Computed values

[r²SCAN + spin-orbit coupling] CsKSiTeS2 in C2/m: valence spin splitting = 0.00 meV, valence spin splitting coefficient α = 0.00 eV Å, conduction spin splitting = 0.00 meV, conduction spin splitting coefficient α = 0.00 eV Å
[r²SCAN + spin-orbit coupling] monoclinic C14H15N3 in Cc, No. 9: valence spin splitting = 0.00 meV, conduction spin splitting = 0.00 meV
[r²SCAN + spin-orbit coupling] monoclinic Na2PbThSe4 in P2/m, No. 10: valence spin splitting = 0.00 meV, valence spin splitting coefficient α = 0.00 eV Å, conduction spin splitting = 0.00 meV, conduction spin splitting coefficient α = 0.00 eV Å
[r²SCAN + spin-orbit coupling] triclinic C9H10N2O in P-1, No. 2: valence spin splitting = 0.00 meV, valence spin splitting coefficient α = 0.00 eV Å, conduction spin splitting = 0.00 meV, conduction spin splitting coefficient α = 0.00 eV Å
[r²SCAN + spin-orbit coupling] CoBe4Ga in F-43m: valence spin splitting = 11 meV, conduction spin splitting = 0.00 meV
[r²SCAN + spin-orbit coupling] monoclinic C10H18O6 in P21/c, No. 14: valence spin splitting = 0.00 meV, valence spin splitting coefficient α = 0.00 eV Å, conduction spin splitting = 0.00 meV, conduction spin splitting coefficient α = 0.00 eV Å
[r²SCAN + spin-orbit coupling] C16H21NOTi in P-1: valence spin splitting = 0.00 meV, valence spin splitting coefficient α = 0.00 eV Å, conduction spin splitting = 0.00 meV, conduction spin splitting coefficient α = 0.00 eV Å
[r²SCAN + spin-orbit coupling] K2TlF3 in C2/m: valence spin splitting = 0.00 meV, valence spin splitting coefficient α = 0.00 eV Å, conduction spin splitting = 0.00 meV, conduction spin splitting coefficient α = 0.00 eV Å